DFT results

Calculations on a nonpolar o-phase (Pbcn) ZrO2 (100) film with 6 layers of metal ions and vacuum on both sides (top and bottom surfaces each with 2 H2O added per 29 Å², Miller indices of the 5.0 × 5.6 × 5.2 Å cell) with HSE06 on r2SCAN+rVV10 geometries (remark: the same calculation in r2SCAN+rVV10 missed its lab check; the Pbcn crystal isn't quite a minimum; the bare film is only metastable) yield an energy change from the bare film (per H2O taken up, negative if favorable) of -1.800 eV. Calculations on a T-phase (P42/nmc) Hf0.5Zr0.5O2 (001) film with 6 layers of metal ions and vacuum on both sides (orientation referred to a 3.6 Å × 3.6 Å × 5.2 Å cell, cation planes alternately Hf and Zr, 2 surface O replaced 1:1 with NH per 26 Å² on each face) with HSE06 on r2SCAN+rVV10 geometries (remark: not checked against measurements; the bare film is only metastable; it may have no barrier to the lower form; only metastable) yield an energy change from the bare film (per O replaced by NH, taking up NH3 and giving off H2O, negative if favorable) of 1.104 eV. With one-shot HSE06 on r2SCAN+rVV10 orbitals and geometries, we obtain for a free-standing (001) film of 3 cation layers cut from polar orthorhombic (Pca21) HfO2 (polar axis c, with 2 H2O taken up on each face and 1 × (H⁺ taken off on the positive face and H⁺ added on the negative face) per 26 Å² cell) (remark: not checked against measurements; the bare film is only metastable) an energy change from the bare film (per cell, taking up H2O, negative if favorable) of -7.758 eV.